Computed values

GGA-PBEsol predicts that a neutral carbon monovacancy in C₄HgN₄Se₄Zn (space group P1) (periodic cell with 28 atoms) (remark: doubtful: it relaxed to a cell whose proportions differ from the given one's by over 8%) has a M_tot per cell of 2 μB and a largest atomic spin magnetic moment of 0.746 μB. LDA (VWN)+U predicts that chromium substituting for zinc in wurtzite zinc sulphide (Cr doping level: 25%) has a M_tot per cell of 4 μB and a largest atomic spin magnetic moment of 3.599 μB. r²SCAN gives sulfur substituting for bromine in BrCl₂Cs₃ (space group P-3m1) (substituted fraction x = 1/4) a M_tot per cell of 1 μB. r²SCAN predicts that gallium substituting for palladium (site 2 of 2) in palladium pyrophosphate (space group C2/c) (substituted fraction x = 1/8) has a M_tot per cell of 1 μB and a largest atomic spin magnetic moment of 0.728 μB. DFT-LDA gives arsenic substituting for selenium in chalcopyrite silver indium selenide (substituted fraction x = 1/20) (remark: doubtful) a M_tot per cell of 0.230 μB and a largest atomic spin magnetic moment of 0.028 μB. DFT-LDA predicts that nitrogen substituting for oxygen (site 1 of 6) in WMoO₆ (tungsten molybdenum oxide) (space group Pm) (substituted fraction x = 1/24) (remark: doubtful) has a M_tot per cell of 1 μB and a largest atomic spin magnetic moment of 0.654 μB. HSE predicts that arsenic substituting for tellurium (next to 4 Cd) in Cd₃PbSe₂Te₂ (space group Cm) (substituted fraction x = 1/8) (remark: doubtful) has a M_tot per cell of 0.003 μB and a largest atomic spin magnetic moment of 0.001 μB. GGA-PBEsol gives a neutral germanium monovacancy (site 2 of 5) in Ti₅Pt₄NiGe₅ (titanium platinum nickel germanide) (space group Cm) (periodic cell with 45 atoms) (remark: doubtful: the moment doesn't fit the electron count, so bands are partly filled on this k-mesh) a M_tot per cell of 0.874 μB and a largest atomic spin magnetic moment of 0.111 μB. r2SCAN+rVV10 predicts that magnesium substituting for nickel in trirutile-type nickel tantalate (substituted fraction x = 1/4) has a M_tot per cell of 6 μB and a largest atomic spin magnetic moment of 1.687 μB. GGA-PBEsol gives tin substituting for aluminum (next to 1 As and 3 P) in Al₂AsIn₂P₃ (space group P3m1) (substituted fraction x = 1/8) (remark: doubtful: the moment doesn't fit the electron count, so bands are partly filled on this k-mesh) a M_tot per cell of 0.556 μB and a largest atomic spin magnetic moment of 0.085 μB. r²SCAN gives N substituting for O (site 1 of 4) in MoInO4 (space group P21/c) (1 in 32) a M_tot per cell of 7 μB and a largest atomic spin magnetic moment of 0.637 μB. rVV10 predicts that sulfur substituting for bromine in Br₂Cl₂Hf (space group P2/c) (substituted fraction x = 1/12) has a M_tot per cell of 1 μB and a largest atomic spin magnetic moment of 0.559 μB.